[SG4] In4PSb3 (space group R3m), (11-20) surface, 11.2 Å film (remark: doubtful: it includes the strain energy of another functional's geometry): surface energy = 0.39 J/m²
[PET-OMat-S (machine-learned potential)] Ag2Pd9Sc (space group P4/mmm, #123), neutral Ag_Pd (site 1 of 4), 24-atom host supercell, chemical potentials taken from the elemental phases: formation energy = 0.47 eV
[r2SCAN] (11-20) NiCo5Ru surface (space group R3m, #160), 3.8 Å thick film: calculated band gap = 0.00 eV
[r²SCAN+D3(BJ)] (11-20) AlZnV4C2 surface (space group P-6m2, #187), 7.2 Å thick film: density of states within about 0.2 eV of the Fermi level = 0.740 states/eV per atom
[PBEsol] Sn4Ga3MgSr2 (space group P-4m2, #115), neutral Sr_Sn (site 2 of 3), calculated in a cell of 30 atoms: density of states within about 0.4 eV of the Fermi level = 0.392 states/eV per atom
[r2SCAN] ZrRh5Al4 (space group P4/mmm): lattice constant a = 2.967 Å, lattice constant c = 15.96 Å, density = 8.434 g/cm³, mean distance to the nearest neighbour = 2.591 Å, shortest distance between two atoms = 2.552 Å
[PBEsol] Fe4LuB (space group P6/mmm, #191): density of states within about 0.4 eV of the Fermi level = 0.864 states/eV per atom, spin polarisation near the Fermi level = -18.19 %, largest spin moment on one atom = 2.264 μB
[PBEsol] Pt2La3Si4 (space group C2/m, #12): lowest optical phonon at the zone centre (negative if imaginary) = 64.21 cm⁻¹
[r2SCAN] (11-20) Ni3PtFe4 surface (space group R3m, #160), 6.4 Å thick film: work function = 4.21 eV
[PBEsol] Pd6FeY (space group P4/mmm, #123): density of states within about 0.4 eV of the Fermi level = 0.743 states/eV per atom, spin polarisation near the Fermi level = -13.19 %, largest spin moment on one atom = 3.369 μB
[HSE06] NbRuCo (space group P63/mmc), (11-20) surface, 8.4 Å film: density of states within about 0.2 eV of the Fermi level = 0.514 states/eV per atom
[PBEsol] (11-20) IrSb surface (space group P6_3/mmc, #194), 10.0 Å thick film: density of states within about 0.2 eV of the Fermi level = 0.521 states/eV per atom
[LDA] Zn4CoZr (space group Pmma, #51), neutral Zn_Co, calculated in a cell of 24 atoms: density of states within about 0.4 eV of the Fermi level = 0.487 states/eV per atom
[vdW-DF3-opt1] MoTaS3Se (space group R3m, #160), neutral Se_S (site 2 of 3), calculated in a cell of 24 atoms (remark: doubtful: the cells may differ in a second way, such as a distortion that only some of them made, so their differences needn't come from the stated change): density of states within about 0.4 eV of the Fermi level = 0.358 states/eV per atom
[r2SCAN] Cu5Ge (space group Cmmm, #65), neutral Cu_Ge, calculated in a cell of 36 atoms: mean outward shift of the defect site's first shell of neighbours = -0.020 Å, largest shift of a host atom = 0.037 Å
[r2SCAN] Hf3CSb (space group Cmcm), Cl substituting for C, 1 in 6: substitution energy = 1.65 eV